Computed values

BaZn2 [Imma], (110) surface, 8.4 Å film by HISS => density of states within about 0.2 eV of the Fermi level 0.628 states/eV per atom
(110) ordered Zr₀.₅Ti₀.₅Fe surface [P4/mmm, no. 123], 6.4-Å-thick slab by PBEsol => density of states within about 0.2 eV of the Fermi level 1.107 states/eV per atom, largest spin moment on one atom 1.126 μB
TiPt5 [Cmmm], (100) surface, 3.9 Å film by r²SCAN+SOC => density of states within about 0.2 eV of the Fermi level 0.692 states/eV per atom
(110) FeSi-type AlPd surface, 3.4-Å-thick slab by PBEsol (remark: doubtful) => density of states within about 0.2 eV of the Fermi level 0.591 states/eV per atom
(11-20) SnAu₂Sb surface [R-3m, no. 166], 8.1-Å-thick slab by r²SCAN+SOC => density of states within about 0.2 eV of the Fermi level 0.493 states/eV per atom
(110) GaRu₅Ti₄ surface [P4/mmm, no. 123], 8.6-Å-thick slab by HSE12s => density of states within about 0.2 eV of the Fermi level 0.496 states/eV per atom
CuAl8, (100) film, about 8 Å thick ({110} on the underlying cubic axes), with Co for the outermost Al by HSE06 => density of states within about 0.2 eV of the Fermi level 0.279 states/eV per atom, spin polarisation near the Fermi level 6.51 %, largest spin moment on one atom 1.873 μB
(110) Al₅CuNi₄ surface [P4/mmm, no. 123], 8.2-Å-thick slab by optB88-vdW (remark: doubtful) => density of states within about 0.2 eV of the Fermi level 0.438 states/eV per atom